Computed values

* CdCsRbSnTe4(1 1 0) surface (I222): r2SCAN+rVV10 surface energy σ 0.27 J m⁻²
* CrLaOS2(1 0 1) surface (Pnma): DFT-r2SCAN (remark: may be polar) surface energy σ 1.32 J m⁻²
* GeO6Pb2(10-11) surface (P321): DFT-r2SCAN surface energy σ 1.04 J m⁻²
* Rh2Se4Zn(1 1 1) surface (Fd-3m): r2SCAN+rVV10 surface energy σ 1.01 J m⁻²